First-principles data

According to DFT-LDA, the (100) surface of Ti4Fe [I4/m] (7.1 Å film) (remark: doubtful: it includes the strain energy of another functional's geometry) has a surface energy γ of 2.51 J/m2.
According to GGA-PBEsol, monoclinic Ir3Zn7 [C2/m] has a B0 of 179 GPa.